1. Ga2AlP2Sb [P3m1, #156], fixed Ga2AlAs2Sb cell: SevenNet-0 (machine-learned potential) elastic constant C44 22.78 GPa, Poisson's ratio (Hill average) 0.207, longitudinal speed of sound in a polycrystal 4.147 km/s, transverse speed of sound in a polycrystal 2.522 km/s, elastic Debye temperature 281.7 K
2. Ag6ScAl5O12 [P-31m, #162]: MACE-MPA-0 (machine-learned potential) elastic constant C44 30.11 GPa